r²SCAN predicts that Ca<sub>3</sub>NiIn<sub>3</sub>Sn<sub>2</sub> (P-62m) has a mean Bader charge on calcium atoms of 1.35 e, a mean Bader charge on nickel atoms of -0.80 e, a mean Bader charge on indium atoms of -0.21 e and a mean Bader charge on tin atoms of -1.31 e.